Computed values

When surface-bound CH3I on silicon-terminated Mo5Si3(110) is calculated with rev-vdW-DF2, the change in zero-point energy upon adsorption is 0.01 eV, the sum of net atomic Bader charges over the adsorbate is 0.08 e, the work function change upon adsorption at one adsorbate per 1.01 nm² is -0.92 eV and the highest harmonic vibrational frequency of the adsorbate is 3100 cm^-1.
When surface-bound HN(CH3)2 on aluminum-terminated Ni2Al3(10-11) is calculated with rev-vdW-DF2, the change in zero-point energy upon adsorption is 0.07 eV, the sum of net atomic Bader charges over the adsorbate is -0.14 e, the work function change upon adsorption at one adsorbate per 1.21 nm² is -0.74 eV and the highest harmonic vibrational frequency of the adsorbate is 3206 cm^-1.
When CH3CHCH2 adsorbed on θ-CuAl2(101) (Al/Cu-terminated) is calculated with rev-vdW-DF2, the change in zero-point energy upon adsorption is 0 eV, the sum of net atomic Bader charges over the adsorbate is -1.28 e, the work function change upon adsorption at one adsorbate per 1.41 nm² is -0.08 eV and the highest harmonic vibrational frequency of the adsorbate is 2965 cm^-1.
We ran rev-vdW-DF2 on Al(dmap)I2 adsorbed on Al/Cu-terminated η2-CuAl(001) (axes b < c < a) (dmap: 1-dimethylamino-2-propoxide) (remark: some starts fell apart, so it may be short-lived) and found that its change in zero-point energy upon adsorption is 0.01 eV, its sum of net atomic Bader charges over the adsorbate is -0.60 e, its work function change upon adsorption at one adsorbate per 1.48 nm² is -0.29 eV and its highest harmonic vibrational frequency of the adsorbate is 3046 cm^-1.
When HN(CH3)2 adsorbed on the Pt(111) surface is calculated with rev-vdW-DF2, the change in zero-point energy upon adsorption is 0.08 eV, the sum of net atomic Bader charges over the adsorbate is 0.29 e, the work function change upon adsorption at one adsorbate per 1.29 nm² is -1.08 eV and the highest harmonic vibrational frequency of the adsorbate is 3304 cm^-1.